## single Ni adatom at a close-packed step of Mo(110)
transition-state theory on PBEsol with r²SCAN+rVV10's prefactor results
remark: the same calculation in r2SCAN+rVV10 missed its lab check on barriers
hopping rate per path along the step edge, at its foot, at 25 °C: 8200 s⁻¹
hopping rate per path along the step edge, at its foot, at 100 °C: 450000 s⁻¹
hopping rate per path along the step edge, at its foot, at 250 °C: 4.4e+07 s⁻¹
hopping rate per path along the step edge, at its foot, at 400 °C: 5.5e+08 s⁻¹

## low-density amorphous structure of InGaZnO4 at 5.24 grams per cubic centimetre, O atom (bonded to 1 In, 1 Ga and 2 Zn; 2.83 Å from the defect) at an O vacancy (charge +2; the missing O was bonded to 1 In, 2 Ga and 1 Zn; nearest metals Ga at 1.9 Å, Ga at 2.0 Å, Zn at 2.1 Å, In at 2.5 Å and Zn at 3.7 Å)
HSE06 on r²SCAN geometries results
remark: such values missed their lab check; a learned potential made the glass; includes a lasting rearrangement of the glass
NQCC C_Q for ¹⁷O: -3.76 MHz

## the gas-phase dissociative ionization e⁻ + CaCl2 → CaCl + Cl⁺ + 2 e⁻
PBE0-D3(BJ)//ωB97X-D3(BJ) results
remark: not checked against measurements
reaction threshold energy from thermochemistry at 0 K: 17.82 eV

## third transition state in the aqueous cleavage of the Si-N bond of Si(NH2)2F-NH2 (a cluster model of silicon nitride) by acid hydrolysis with H3O⁺, 3 further explicit waters, etchant at 1 mol/L, associative path; at this point: 2 H transfers
ωB97M-V/SMD//B3LYP-D4 results
Si-N WBO (bond to leaving group): 0.42
IAO net charge q(Si) of the central atom: 1.82 e
net atomic charge of the leaving N from IAO population analysis: -0.77 e

## polar orthorhombic (Pca21) ZrO2 with Ge on 6.25% of the cation sites, (111) film, -1% biaxial strain, one Zr30Ge2O64 SQS
r²SCAN+rVV10 results
remark: not checked against measurements
average clamped static dielectric constant: 26.3
out-of-plane static dielectric constant at fixed strain: 28.2
⟨ε_∞⟩: 4.99
long-axis (a) static dielectric constant, strain-clamped: 20.1
static dielectric tensor component ε_22 at constant strain: 27.7
static dielectric constant along the polar c axis at fixed strain: 31.0

## amorphous In-Zn mixed oxide with a molar In-to-Zn ratio of 1:5, Zn atom (bonded to 4 O; 3.92 Å from the defect) at an O vacancy holding one H (charge +1; as H on metal; the missing O was bonded to 4 Zn; nearest metals Zn at 2.0 Å, Zn at 2.1 Å, Zn at 2.2 Å, Zn at 2.6 Å and Zn at 3.6 Å)
LAK on r²SCAN geometries results
remark: such values missed their lab check; a learned potential made the glass; includes a lasting rearrangement of the glass
C_Q(⁶⁷Zn): -20.4 MHz

## Cl atom loss from gaseous ZnCl2(PH3) to form ZnCl(PH3)
B2GP-PLYP-D3(BJ)//ωB97X-D3(BJ) results
remark: not checked against measurements
0 K bond dissociation energy: 4.50 eV

## rutile-type TiO2 with 1 substitutional Ca on the Ti sublattice and 1 vacancy on the O sublattice per 16-formula-unit cell, lowest arrangement found, stress-free, space group Fmm2, the ideal rutile cell's axes a ≤ b
DFT-LDA results
remark: the same calculation in r2SCAN+rVV10 missed its lab check; the rutile cell can't hold a distortion that may lower it; the cell is polar, so this may be a frozen ferroelectric's response; undoped rutile TiO2 comes out much too soft
soft-mode frequency (E ∥ a): 88 cm^-1
polar soft-mode frequency ω_SM along b: 88 cm^-1
polar soft-mode frequency ω_SM along c: 51 cm^-1
relative weight of the soft mode in the phonon part of the permittivity (E ∥ a): 0.14
soft-mode dielectric strength normalised to the sum over all polar phonons (E ∥ b): 0.14
Δε_soft/ε_ion along c: 0.67

## WO3 (P21/c, no. 14), Ti_i
DD-RSH-CAM results
remark: this charge state isn't settled
nearest-neighbor Ti-O distance (charge state +4): 1.94 Å
nearest-neighbor Ti-O distance (charge state +3): 1.92 Å

## pristine Cu(111), (cyclopentadienyl)tris(dimethylamido)hafnium adsorbed on a full inhibitor layer of 1-octanethiol (bound by OctSH → C8H17S* + ½ H2; 6.1 per nm²), less one molecule per cell,, surface cell area 1.48 nm²
rev-vdW-DF2//r²SCAN+rVV10 results
remark: not checked against measurements
adsorption energy of the intact molecule, negative when bound: -0.51 eV

## reaction Si3H8* → SiH3SiH2* + SiH3* on Si-terminated tetragonal MoSi2(112) precovered with 12.1 O per nm², supercell area of 1.24 nm²
RPBE//rev-vdW-DF2 results
remark: the surface itself rearranges; the layer has a lower arrangement that the search missed; may include a further rebuilding of the surface; a lower path, on which other bonds change too, may exist; only an estimate, as no saddle converged; the reactant is unbound in this method, so this means little
forward activation barrier from the adsorbed reactant: 1.48 eV

## formation of the OH⁺ fragment ion via e⁻ + Ga(OH) → Ga + OH⁺ + 2e⁻ in the gas phase
PBE0-D3(BJ)//ωB97X-D3(BJ) results
remark: not checked against measurements
reaction threshold energy from thermochemistry at 0 K: 17.50 eV